DFT results

GaRhScZn [F4̄3m] / r2SCAN meta-GGA / elastic tensor component C11 145 GPa / elastic tensor component C12 135 GPa / elastic tensor component C44 101 GPa
CrGaMgO₄ [P4₁22] / r2SCAN+U / elastic tensor component C11 317 GPa / elastic tensor component C12 93.9 GPa / elastic tensor component C13 150 GPa / elastic tensor component C33 253 GPa / elastic tensor component C44 109 GPa / elastic tensor component C66 53.9 GPa